formula  space group  system  theory  result
rhombohedral In$_{5}$Cl$_{9}$  R$\bar{3}$c  at 3 gigapascals  DFT-PBEsol  volume change -11.58 %
NbVSe4  P-6m2  -  DFT (LDA)  average volume per atom 19.8 Å^3/atom